Calculated properties

compound  symmetry  system  theory  calculated maximum gap around the Fermi energy [eV]  calculated E_gap (HOMO-LUMO) [eV]
SnGeO2  P4/nmm  neutral Ge vacancy, 32-atom cell  r²SCAN  0.867  0.000
CsRbO6Cl2  R3m  I substituting for Cl (site 2 of 2), 1 in 6  GGA-PBEsol  4.335  4.335